Simulation summary

BeB4C2N2 in Pnma, (001) surface by r2SCAN → E_vac − EF 4.8 eV
Ni2RhIn3 in Cmmm, (221) surface, no spin by r2SCAN → E_vac − EF 4.3 eV